DFT results

[PBEsol] Sc2Te3 (Immm), (010) surface, 17.3 Å film (remark: doubtful: the gap is so narrow that the bands may be crossed or inverted): theoretical E_g (direct) = 0.138 eV
[MS-PBEl] Al4AuPdY2 (No. 38), neutral antisite Y on the Al sublattice (5-fold site), relative to the pure elements, supercell of 32 atoms (remark: doubtful: it includes the strain energy of another functional's geometry): defect formation enthalpy ΔH_f = 1.8 eV
[PBEsol+SOC] CoMg4 (No. 15), Ni incorporated on the Co sublattice, 1/6 substitution: DOS near E_F (about ±0.4 eV) = 0.561 states/eV per atom, total spin magnetic moment of the cell = 4.255 μ_B, largest atomic spin magnetic moment = 1.041 μ_B, maximum absolute site-resolved orbital moment m_orb = 0.081 μ_B
[PET-OMAD-S (machine-learned potential)] MgCuAs (P63mc), (11-20) surface, 4.1 Å film: γ_surf = 0.9 J m⁻²
[r2SCAN] InIr2Mg (No. 123), neutral antisite Mg on the Ir sublattice, relative to the pure elements, supercell of 32 atoms: defect formation enthalpy ΔH_f = 0.0 eV
[HISS] MnNi5Zn6 (Immm), (001) surface, 5.6 Å film: vacuum work function = 4.4 eV
[HSE06] Zn2CaSr3 (No. 123): DOS near E_F (about ±0.4 eV) = 0.719 states/eV per atom
[HSE06] ZnNiPt2 (100) (No. 139), thickness t = 3.9 Å: net magnetic moment μ = 0.4 μ_B/atom
[rev-vdW-DF2] Sn3In3Au4 (No. 156), Pt incorporated on the Au sublattice (site 4 of 4), Pt doping level: 8.33%: DOS near E_F (about ±0.4 eV) = 0.362 states/eV per atom
[PET-OMat-S (machine-learned potential)] NiPt5Ge3 (010) (No. 38), thickness t = 5.8 Å: γ_surf = 1.1 J m⁻²
[PBEsol] CrMo2WC4 (No. 25): V/N = 10 Å^3/atom
[r²SCAN+SOC] Nb4Pd8TlInGa2 (Fmmm) (remark: doubtful: it includes the strain energy of another functional's geometry): energy relative to the composition-weighted average of Nb2Pd4InGa and Nb2Pd4TlGa in their Pmmm forms = 1.154 meV/atom
[HSE06] AlNi2Mg (No. 225), neutral antisite Ni on the Al sublattice, 32-atom host supercell: DOS near E_F (about ±0.4 eV) = 0.434 states/eV per atom
[HSE06] Pd3Pt3Ti2 (No. 194), neutral antisite Ti on the Pd sublattice, 48-atom host supercell: DOS near E_F (about ±0.4 eV) = 0.259 states/eV per atom
[r2SCAN] Ti3HfCN3 (Pm-3m), Zr substituting for Hf, 1 in 4: DOS near E_F (about ±0.4 eV) = 0.374 states/eV per atom
[PBEsol] HfNbTi3C5 (I4mm), Zr substituting for Hf, 1 in 5: substitution energy = 0.3 eV